With rev-vdW-DF2, we obtain for the reaction hfac* + N2H4* → Hhfac* + NH2NH* on Rh(211) (Hhfac: hexafluoroacetylacetone (enol), hfac: hexafluoroacetylacetonate) (remark: this method missed its lab check; a lower minimum lies just before the saddle) a ΔE‡ from the separately adsorbed reactants of 0.37 eV.
With HSE06 on r²SCAN geometries, we obtain for an In atom (with a share of the trapped electrons; neighbours O at 2.14, 2.17, 2.18 and 2.23 Å; nearest metal In at 2.70 Å; 1.75 Å from the defect) at an O vacancy (charge 0; the missing O was bonded to 2 In and 1 Zn; nearest metals In at 1.8 Å, In at 1.8 Å, Zn at 2.9 Å, Zn at 3.4 Å and Ga at 3.6 Å) in InGaZnO₄ with an amorphous structure (remark: such values missed their lab check, which had only other elements; a learned potential made the glass) a ¹¹⁵In NMR quadrupolar coupling parameter C_Q of -168 MHz and an electric-field-gradient (EFG) asymmetry η of 0.49.
With r²SCAN with HSE06 band edges, we obtain for a F-for-O substitution (FO) in polar orthorhombic ZrO₂ (substitutional 4a site bonded to 3 Zr and 1 O, mean bond length at the site 2.23 Å, atoms exchanged with the pure elemental phases) (remark: not checked against measurements) a formation energy with the Fermi level at midgap of -1.09 eV and a most stable charge state with the Fermi level at midgap of 1 e.
Calculations on adsorbed Br atom on amorphous HfO₂ (6.7 OH/nm²) (coverage of 0.84 nm⁻²) with HSE06-D3//r²SCAN+rVV10 (remark: not checked against measurements; the gap nearly closes, so it's sensitive to the cell and method; one small patch, and a learned potential made the glass) yield an adsorption energy (negative if bound) of -1.00 eV and an adsorption energy E_ads, with ½ E(Br₂) as the adsorbate reference of 0.16 eV.
Calculations on the gas-phase electron-impact dissociative ionization SiF₃(OCH₂CF₃) + e⁻ → F⁺ + SiF₂(OCH₂CF₃) + 2e⁻ with r²SCAN-D4//ωB97X-D3(BJ) (remark: not checked against measurements) yield a thermodynamic threshold energy at 0 K of 24.35 eV.
With optB88-vdW//rev-vdW-DF2, we obtain for the reaction Ru(dmpd)* + O* → Ru(CH3C(CH)CHC(CH2)CH3)* + OH* on Ru(10-15) (dmpd: 2,4-dimethylpentadienyl) (remark: this method puts whole depositions too far uphill) a reaction energy with each species adsorbed separately of 0.02 eV.
Calculations on atomic carbon adsorbed as a layer on Al-terminated θ-CuAl₂(001) (cell cross-section 1.46 nm^2) with r²SCAN+rVV10//rev-vdW-DF2 (remark: not checked against measurements; lies above a mixture of thinner and denser layers in rev-vdW-DF2) yield a ΔEf per adsorbate at 2.7 nm^-2 vs. CH₄(g) and H₂(g), mean of 2.20 eV.
With ωB97M-V/C-PCM//B3LYP-D4, we obtain for Si–O scission in SiO₂ by F⁻(aq) with NH₄⁺(aq) (cluster model: Si(OSiH₃)₃-OH) (associative mechanism, 3 additional explicit waters, preformed etchant complex at 1 mol/L) (remark: this method missed its lab check; in ωB97M-V/SMD it lies below a neighboring minimum, so is no barrier from that side; a structure keeps a stray imaginary mode) a G(TS2) − G(separated reactants) for H transfer at 25 °C of 44.5 kJ/mol.
Calculations on wurtzite Al0.75Sc0.25N with Ga on 8.33% of the cation sites ((0001) film at -2% biaxial strain, one quasi-random Al32Sc12Ga4N48 cell) with DFT (r2SCAN) (remark: not checked against measurements) yield a longitudinal wave velocity along the c axis at constant electric displacement of 9.50 km s⁻¹.
With ωB97M-V/SMD//B3LYP-D4, we obtain for the aqueous cleavage of the Si-Cl bond of Si(SiH3)3-Cl (a cluster model of silicon after a halogen's etch) by water (helped by NH4⁺) (3 additional explicit water molecules, 1 M etchant, direct pathway without adduct formation) (remark: this method missed its lab check) an electronic energy of the reactant complex relative to the isolated reactants of -34.3 kJ/mol, an electronic energy of the transition state relative to the separated reactants (Si-O forms, Si-Cl breaks and H transfer) of -15.7 kJ/mol and an electronic energy of the product complex relative to the isolated reactants of -44.7 kJ/mol.
Calculations on a (001) slab of ZrO₂ in the monoclinic P21/c phase between shorted Mo(110) capacitor plates (8 cation planes thick, clamped to the polar phase's lattice, twofold axis a along the polar phase's long axis, bcc Mo strained to fit the film, abrupt single-domain model, planes counted from an interface, mean of both sides) with r²SCAN+rVV10 (remark: not checked against measurements) yield a LDOS at EF (cation plane 1) of 0.105 per eV per cation, a LDOS at EF (cation plane 2) of 0.0043 per eV per cation, a LDOS at EF (cation plane 3) of 0.00030 per eV per cation and a LDOS at EF (cation plane 4) of 1.95e-05 per eV per cation.
With HSE06-D3(BJ)//r²SCAN+rVV10, we obtain for the reaction Al(CH3)* + 2 F* → Al vacancy + AlF2(CH3)(g) at a top Al atom (originally bonded to 3 O and 3 F) on fluorinated α-Al₂O₃(0001) with 15.3×10¹⁴ F/cm² (1.37 nm^2 surface supercell) (remark: not checked against measurements) a desorption energy (E_des) of the etch product of 3.44 eV.
With HSE06-D3(BJ)//r²SCAN+rVV10, we obtain for the reaction Pd* + CO(g) → Pd(CO)* at a top Pd atom (originally bonded to 4 Cl) on α-PdCl₂(110) (1.55 nm^2 surface supercell) (remark: not checked against measurements) a reaction energy of ligand uptake of -0.03 eV.
With detailed balance with unit sticking on RPBE//rev-vdW-DF2, we obtain for CH₃NH₂(ads) on Si-terminated MoSi₂(112), tetragonal phase (remark: the same calculation in rev-vdW-DF2 missed its lab check on binding energies) a common logarithm of the desorption rate coefficient k_des in s⁻¹ at 200 °C of 9.8, a common logarithm of the desorption rate coefficient k_des in s⁻¹ at 300 °C of 11.0 and a common logarithm of the desorption rate coefficient k_des in s⁻¹ at 400 °C of 11.7.
With harmonic transition-state theory on r²SCAN+rVV10//rev-vdW-DF2, we obtain for the reaction Ru(C2H5)F4* → RuF4* + C2H5* on Al-terminated RuAl(100) (remark: the same calculation in rev-vdW-DF2 missed its lab check on barriers; only an estimate, as no saddle converged) a log10 k_fwd (s⁻¹) at 200 °C of -2.7, a log10 k_fwd (s⁻¹) at 300 °C of 0.2, a log10 k_fwd (s⁻¹) at 400 °C of 2.3 and a lg(k_rev/s⁻¹) at 300 °C, site-normalised, unit coverages of -1.4.
With HSE06-D3(BJ)//r²SCAN+rVV10, we obtain for the etch step HCl(g) → Cl (on 1 Sn) + H (on 1 O) (HCl splitting its H-Cl bond, starting over Sn and O) on clean rutile-type SnO₂(110) (supercell cross-section 1.29 nm²) (remark: not checked against measurements; sensitive to the slab's thickness) a ΔE (separated reactants → product) of -2.50 eV.
With DFT (r2SCAN), we obtain for substitutional N (N_Al) in the off-centre configuration in tetragonal Ru₂Al₃ (I4/mmm, #139) (2a sublattice of Al) (remark: not checked against measurements; it's magnetic in only some functionals) a ΔEf relative to the most stable N site (Ru-rich limit set by E_f = 0 for a native defect) of 2.55 eV, a ΔEf relative to the most stable N site (Al-rich limit set by E_f = 0 for a native defect) of 3.97 eV and a defect formation energy relative to the lowest-energy N site, with chemical potentials halfway between their extremes of 3.26 eV.
Calculations on a Hf atom (bonded to 6 O at 1.95 to 2.26 Å; 3.1 Å into the amorphous HfO2 from the electrode's outer plane) in a stack of non-crystalline HfO₂ confined between the (001) faces of two Ti₃AlC electrodes with r²SCAN ΔSCF (remark: atoms' shifts narrowly missed their lab check; one small model of the interface; the stack's own moments are left out; a final state screened by an electron from the metal, up to 1 eV under the poorly screened one; the oxide's binding energies are probably too high) yield a Hf 4f core-level shift relative to the free HfF₄ molecule (solid BE from EF, molecular BE from E_vac) of -8.16 eV.
Calculations on an ordered monolayer of the thiol C11H24S (R-SH → RS* + H*, R = undecyl, H* on a surface anion) on clean monoclinic WO₃(001) with BEEF-vdW on rev-vdW-DF2 geometries (remark: not checked against measurements; a small difference, which magnifies errors; at one density or more, protons moved, so the layer isn't quite the equation's product) yield a ΔE per added molecule (1.84 → 3.69 molecules/nm², ΔE < 0 favorable) of -1.3 eV.
With scalar-relativistic Hartree-Fock, we obtain for the Te–Pt pair (neutral atoms, isolated) (lowest electronic state found, relative to the separated-atom limit) (remark: not checked against measurements) an interaction energy at a separation of 0.4 Å of 8710.1 eV, an interaction energy at a separation of 0.45 Å of 6069.0 eV, an interaction energy at a separation of 0.5 Å of 4382.0 eV, an interaction energy at a separation of 0.6 Å of 2454.8 eV, an interaction energy at a separation of 0.7 Å of 1421.9 eV and an interaction energy at a separation of 0.8 Å of 846.5 eV.
Calculations on a complex of a Sr-for-Hf substitution and a C-for-O substitution (SrHf–CO) in monoclinic ordered Hf₀.₅Zr₀.₅O₂ (Pc, #7) (polar orthorhombic phase, Hf and Zr in alternate (001) planes, charge +4, at a 3-fold site of O, C1 symmetry, local vibrational mode: the 3rd highest of 5, mostly of atoms other than the defect's C) with DFT (r2SCAN) (remark: its lab check passed, but had no case like this; the structure changed as it relaxed) yield a harmonic frequency ω of 1117 1/cm.
Calculations on a Zn atom (bonded to 4 O at 1.92 to 2.08 Å) in amorphous In-Ga-Zn oxide (In:Ga:Zn = 1:1:4) (defect-free, quenched sample 2) with DFT (r2SCAN) (remark: such values missed their lab check; a learned potential made the glass) yield a ⁶⁷Zn C_Q of 29.6 MHz and an electric-field-gradient (EFG) asymmetry η of 0.80.
With a collision-limit estimate on CCSD(T)//PBE0-D3(BJ), we obtain for the gas-phase reaction PMe2Ph → PMe2 + Ph (remark: not checked against measurements) a log₁₀ of the upper-bound high-pressure-limit rate coefficient in s⁻¹ at 200 °C of -19.4, a log₁₀ of the upper-bound high-pressure-limit rate coefficient in s⁻¹ at 300 °C of -12.7 and a log₁₀ of the upper-bound high-pressure-limit rate coefficient in s⁻¹ at 400 °C of -7.9.
Calculations on a C atom (in C2H6Al; bonded to 3 H and Al) of reacted AlMe3 (split into C2H6Al (on Ni and Si) and CH3 (on Si)) on clean NiSi(010) surface (indexed in Pnma with b as the shortest axis) (surface coverage 0.89 nm⁻²) with r²SCAN ΔSCF on r²SCAN+rVV10 geometries (remark: its lab check passed, but had no case like this; the thin slab distorts; the surface is metastable, as it has a lower form; other products may be lower) yield a C 1s core-electron binding energy (CEBE) from EF on a scale anchored to one measured line of 283.25 eV.
With RPBE on r²SCAN+rVV10 geometries, we obtain for a wurtzite-phase Al₀.₆₇Sc₀.₃₃N (0001) layer between two grounded Al-terminated RuAl (001) contacts (single-domain ordered alloy film of 8 cation planes, less abundant cation in zigzag chains, atomically sharp contacts to CsCl-type RuAl strained to the film) (remark: not checked against measurements; the electrode is strained by up to 5.5%) an internal electric field along the film normal (positive along the polarization) of 0.3 MV/cm.
With B2GP-PLYP-D3(BJ)//ωB97X-D3(BJ), we obtain for the gas-phase ion-pair formation e⁻ + InMe2I → InMe2⁺ + I⁻ + e⁻ (remark: not checked against measurements) a thermodynamic threshold energy at 0 K of 6.10 eV.
With r²SCAN+rVV10, we obtain for Ru(acac)3 adsorbed on Mo(110), with half a layer of O in threefold hollows (2×1) (adsorbed as the whole molecule, 0.55 per square nanometre) (remark: partly dissociated, with a bond stretched by over 18%) a d_min(O_ads-Mo_surf) of 2.21 Å, a d_min(Ru_ads-O_surf) of 2.08 Å, a largest change in d(Ru–O) from the free to the adsorbed molecule of 1.451 Å, a largest change in d(C–O) from the free to the adsorbed molecule of 0.048 Å and a largest C-C bond length change, adsorbed minus free molecule of -0.022 Å.
With r²SCAN+rVV10, we obtain for polar orthorhombic (Pca21) HfO₂ with Ca on 3.12% of the cation sites and compensating vacancies on 1.56% of the O sites (Hf₃₁CaO₆₃ SQS (one configuration), (111) film strained biaxially by +2%, collective polarization reversal with role reversal of polar and spacer layers) (remark: not checked against measurements) an energy of the switched state relative to the initial state, with the dopant sites unchanged of 10.3 meV per formula unit, a spontaneous polarisation along c, taken as half the switched charge of 45.5 μC/cm2 and a Ps (⊥ film plane) of 25.9 μC/cm2.
Calculations on the He–V pair (neutral atoms, isolated) (collision treated classically, repulsive wall only, lowest state found, as a function of relative translational energy) with scalar-relativistic LDA (remark: not checked against measurements) yield a momentum transfer cross-section σmt at a collision energy of 100 eV of 1.21 Å², a momentum transfer cross-section σmt at a collision energy of 300 eV of 0.568 Å², a momentum transfer cross-section σmt at a collision energy of 1000 eV of 0.217 Å² and a momentum transfer cross-section σmt at a collision energy of 3000 eV of 0.0697 Å².
With PBE0-D3(BJ), we obtain for the gas-phase reaction SiCl3OC(CH3)(CHC(CH3)(O)) → CH3C(O)CHCCH2 + SiCl3OH (remark: the same calculation in ωB97M-V missed its lab check on main-group barriers) a one-step enthalpy of activation, 298 K of 312.7 kJ/mol and a ΔS‡ at 298 K and 1 bar for one step of 36 J/(mol K).
With CCSD(T)//ωB97X-D3(BJ), we obtain for the gas-phase dissociation SnMe3(OH) → SnMe3 + OH (remark: not checked against measurements) a bond dissociation energy (BDE) at 0 K of 4.16 eV.
With r²SCAN+rVV10, we obtain for Pca21-phase HfO₂ doped with 6.25% La and 6.25% Gd (cation-site basis) and containing 3.12% compensating O vacancies (O-site basis) (zero stress, one Hf₂₈La₂Gd₂O₆₂ special quasirandom structure (SQS)) a mean La charge state from Bader partitioning, positive for electron loss of 2.14 e, a mean Hf charge state from Bader partitioning, positive for electron loss of 2.72 e, a mean Gd charge state from Bader partitioning, positive for electron loss of 2.21 e and a mean O charge state from Bader partitioning, positive for electron loss of -1.37 e.